Computed values

dangling bond of Si3≡Si• type near the Si(001)/Si2N2O interface, 1.0 Å into the Si from interface 2, total charge 0, reaction: Si• + HF → Si-F + H | HSE06 (remark: one path at one site in one model; the released atom ends up bonded, not free; an end point may not be fully relaxed; not checked against measurements) | energy of the reaction-path starting point relative to the neutral dangling bond and HF at infinite separation: 0.49 eV | energy of the final state with respect to the neutral dangling bond plus free HF: 0.04 eV | E(separated products) − E(separated reactants): 0.61 eV
RuH2_ads on ruthenium (0001) | rev-vdW-DF2 | net Bader charge of the adsorbate: -0.35 e | ΔWF on adsorption, 1.02 nm² per adsorbate: -0.27 eV | ω_max of the adsorbate (harmonic): 1461 cm^-1
Si(001)-(2×1) with SB steps having rebonded edges and H passivation away from the reaction site, reaction AsH2* + H* → AsH* + H2(g) (elimination from an adsorbed fragment; the group's H leaves with the other site's H) at two neighbouring rebonded atoms at a step's foot (Si-AsH2 and Si-H), 4.73 nm² slab cell | rev-vdW-DF2//r²SCAN+rVV10 (remark: not checked against measurements; the path's product lies well above the lowest) | ΔEr to the adsorbed product state, prior to desorption: 1.96 eV
gas-phase dissociation Pt(CO)2(NCMe)⁻ (in loosely held pieces) → Pt(CO)2⁻ + MeCN, NCMe: acetonitrile | ωB97M-V//ωB97X-D3(BJ) (remark: not checked against measurements) | dissociation energy D_0: 0.47 eV